First-principles data

According to r2SCAN+D3(BJ), Re2Ti2S7Te in Pm has a K0 of 51 GPa.